First-principles data

compound  space group  system  theory  remark  result
wolframite TaInO4  P2/c  O vacancy, 4g (0.24, 0.12, 0.6)  r2SCAN with HSE06 band edges  further charges may be stable  E_ZPL (hole capture, initial charge 0) 3.22 eV; E_rel (h⁺ capture at q = 0) 1.17 eV; mean phonon energy ħω for hole capture at q = 0 48 meV; lower limit on the Huang–Rhys factor for hole capture by a center of charge 0 24.5; classical barrier ΔE_b for non-radiative hole capture in the 0 charge state 0.90 eV; emission peak energy for radiative hole capture in charge state 0 2.05 eV
AlTlSiO4  Pnma  Eu at the Tl position  r2SCAN with HSE06 band edges  further charges may be stable  zero-phonon energy for electron capture at a centre of charge +2 3.29 eV; relaxation energy E_rel (electron capture, initial charge +2) 0.78 eV; ⟨ħω⟩ (e⁻ capture, initial q = +2) 60 meV; lower limit on the Huang–Rhys factor for electron capture by a center of charge +2 13.0; classical barrier for electron capture by multiphonon emission at a center of charge +2 2.01 eV; E_em (radiative e⁻ capture, initial charge +2) 2.50 eV
Sr2CuGaO3S  P4/nmm  N on O's site, site 4f at 0.75 0.25 0.29  r2SCAN with HSE06 band edges  further charges may be stable  zero-phonon energy for electron capture at a centre of charge 0 1.53 eV; relaxation energy E_rel (electron capture, initial charge 0) 0.70 eV; ⟨ħω⟩ (e⁻ capture, initial q = 0) 51 meV; lower limit on the Huang–Rhys factor for electron capture by a center of charge 0 13.9; classical barrier for electron capture by multiphonon emission at a center of charge 0 0.24 eV; E_em (radiative e⁻ capture, initial charge 0) 0.83 eV
O1-NiO2  -  interstitial H  r2SCAN+rVV10 with HSE06 band edges  further charges may be stable  E_ZPL (hole capture, initial charge 0) 2.08 eV; E_rel (h⁺ capture at q = 0) 0.36 eV; mean phonon energy ħω for hole capture at q = 0 58 meV; lower limit on the Huang–Rhys factor for hole capture by a center of charge 0 6.2; classical barrier ΔE_b for non-radiative hole capture in the 0 charge state 2.08 eV; emission peak energy for radiative hole capture in charge state 0 1.72 eV